Calculations on ScTl2NaF6 in Fm-3m, No. 225 with r²SCAN, harmonic yield a 1D u_rms(F) at 298 K (r2SCAN) of 0.171 Å.
Calculations on Sr3N in R-3c (spin-orbit: if heavy) with r2SCAN yield a r2SCAN square-wire resistivity ρ (w = 8 nm, T = 300 K, any SOC correction included) of 31.3 μΩ-cm.
Calculations on the (01-1) surface of Cu3Ta7O19 in P-1 with r²SCAN+U yield a surface energy γ of 1.22 J/m^2.
Calculations on AuBaO2 in P4/mmm, No. 123 with r²SCAN, for the best-conducting or the mean polarisation yield a photon energy at which the imaginary part of the interband dielectric function reaches 1 (highest-conductivity polarization or polarization average) of 2.22 eV and a lowest plasmon energy ħω_p (highest-conductivity or averaged polarization) of 2.16 eV.
Calculations on Al8Cu3Mn6Cr2Si10 in I4/mmm, No. 139 with r2SCAN yield a mass per unit volume of 5.36 g/cm^3, an E_hull (compound itself excluded from the hull) of 12 meV atom⁻¹, an E_coh of 4.19 eV/atom and a density of states at the Fermi level of 0.10 per eV per atom.
With Boltzmann equation in the hybrid HSE06, we obtain for CuPd3O4 in Pmna (temperature: 300) (remark: without scattering by spins) a HSE06 lattice thermal conductivity κ_lat at 300 K, averaged over x, y and z of 73.9 W/(m·K), a HSE06 Boltzmann-transport lattice thermal conductivity κ_l along the poorest-conducting direction at 300 K of 67.00 W/(m·K) and an anisotropy factor κ_lat(max)/κ_lat(min) at T = 300 K from the BTE with the HSE06 hybrid functional of 1.16.
With PBEsol, we obtain for Ba2CeTcO6 in Fm-3m a max. atomic moment of 1.37 μB, a J_s of 0.00 T and an energetic preference for ferromagnetism over the lowest-lying alternative ordering of -89 meV per magnetic atom.
With HSE06, we obtain for Nb3YO6 in P6322, No. 182 a theoretical smallest direct gap of 2.22 eV, a theoretical E_g^SOC of 2.17 eV, a mass per unit volume of 6.11 g/cm^3 and an E_hull (compound itself excluded from the hull) of -46 meV atom⁻¹.
Calculations on MoTeO2F6 in Cm with r²SCAN+rVV10 yield a magnetic moment of 0.00 μ_B/atom.
Calculations on ZrNH in P21/m, No. 11 with r2SCAN yield a V/N of 12.2 Å³ per atom.
Calculations on B2P2O7F2 in P-3, No. 147 with r2SCAN yield a mass per unit volume of 2.71 g/cm^3 and an E_coh of 5.67 eV/atom.
With r2SCAN, we obtain for a (102) slab of InCu2BSe4 in I-4, No. 82 a surface energy γ of 0.38 J/m^2.
With r²SCAN+rVV10, we obtain for MgSi2H2Br2 in R-3m, No. 166 a heat of formation of -0.70 eV/atom.
With r2SCAN, we obtain for Cs7B12H12 in R-3m, No. 166 a theoretical band-gap energy of 0.00 eV.
Calculations on MnCaO3 in Pnma, No. 62 with Boltzmann equation in r²SCAN+U yield a coherence fraction κ_C/κ_L at 300 K (r2SCAN+U, BTE) of 8.00 % and a mean fractional linewidth ⟨Γ/ω⟩ at T = 300 K from the r2SCAN+U phonon Boltzmann equation of 1.60 %.
With r2SCAN, we obtain for a (211) slab of GaCuGeSiP4 in I-4, No. 82 a surface energy γ of 1.03 J/m^2.
Calculations on Zr2S3 in R-3, No. 148 with r²SCAN+rVV10 yield a net transport spin polarization along the majority-spin direction of 0.00 %, a root-mean-square Fermi speed ⟨v_F²⟩^(1/2) of 4.38 10⁵ m/s, a minimum plasma energy ħω_p over all directions of 1.53 eV, a ρλ of 24.6 10⁻¹⁶ Ω m², a ρ × λ (best axis) of 18.1 10⁻¹⁶ Ω m² and a ρλ along the worst axis of 89.3 10⁻¹⁶ Ω m².
With r2SCAN, we obtain for Co3V2MgSb3 in Imm2, No. 44 a mass per unit volume of 7.52 g/cm^3, an E_hull (compound itself excluded from the hull) of -12 meV atom⁻¹ and an E_coh of 3.94 eV/atom.
Calculations on Cu2SiTe3 in Cc, No. 9 with HSE06 yield a theoretical band-gap energy of 0.88 eV.
Calculations on SnAl2MgP4 in I-4, No. 82 with r2SCAN yield a mass per unit volume of 2.95 g/cm^3, an E_hull (compound itself excluded from the hull) of 13 meV atom⁻¹ and an E_coh of 3.78 eV/atom.
With r²SCAN+rVV10, we obtain for La3Te4 in I-43d a mass per unit volume of 6.81 g/cm^3, an E_hull (compound itself excluded from the hull) of 3 meV atom⁻¹, an E_coh of 5.09 eV/atom and a density of states at the Fermi level of 0.89 per eV per atom.
Calculations on AcVO4 in Pnma with r2SCAN yield a V/N of 14.3 Å³ per atom.
With r2SCAN, we obtain for AlLaN2 in I-42d, No. 122 a static dielectric constant of 26.1.
Calculations on Sn4GaInK2 in P21, No. 4 with r²SCAN+rVV10 yield a G of 28 GPa and an E-modulus of 68 GPa.
Calculations on half-Heusler PtScSb in F-43m, No. 216 with strained cells' stresses (r²SCAN) yield a longitudinal elastic constant c_l (input to AMSET) of 205 GPa.
With HSE06, we obtain for Cu3LiH4 in Pmn21, No. 31 a V/N of 8.3 Å³ per atom.
With r²SCANh, we obtain for Mg3SrSiN4 in P42/m, No. 84 a theoretical smallest direct gap of 3.94 eV, a mass per unit volume of 3.65 g/cm^3 and an E_hull (compound itself excluded from the hull) of 14 meV atom⁻¹.
With r2SCAN, we obtain for Mn2B2H in I41/amd a V/N of 7.2 Å³ per atom.
Calculations on MAX-phase GaTi2N with r2SCAN yield a mass per unit volume of 5.78 g/cm^3, an E_hull (compound itself excluded from the hull) of -42 meV atom⁻¹, an E_coh of 5.57 eV/atom and a density of states at the Fermi level of 0.41 per eV per atom. As measured, it has a density of 5.75 g/cm³ (theoretical density from lattice parameters).
With r2SCAN, we obtain for Al2TbGe2 in P-3m1, No. 164 a mass per unit volume of 5.74 g/cm^3, an E_hull (compound itself excluded from the hull) of -49 meV atom⁻¹ and a density of states at the Fermi level of 0.28 per eV per atom.
Calculations on SnGa3KP4 in P3m1, No. 156 with r²SCAN+rVV10 yield a V/N of 22.8 Å³ per atom.
Calculations on the (211) surface of Ca2C3 in I-43d with r2SCAN yield a surface energy γ of 0.77 J/m^2.